{"formula": "ThTeF2", "sg": "P4/nmm", "xc": "r²SCAN+D4", "volume [Å³ per atom]": 22.8}
{"formula": "ThCr2Si2-type BaPd2As2", "sg": "I4/mmm", "case": "(112) surface", "xc": "r²SCAN", "work function [eV]": 3.52}
{"formula": "BaCu5S4", "sg": "Cm", "xc": "r²SCAN", "magnetic moment [μB per atom]": 0.00}
{"formula": "K3Na(SO4)2", "sg": "P-3m1", "xc": "r²SCAN", "density [g/cm³]": 2.73, "energy above competing phases [meV/atom]": -4, "cohesive energy [eV/atom]": 4.34, "lab value": "density = 2.7 g/cm³ (glaserite (aphthitalite))"}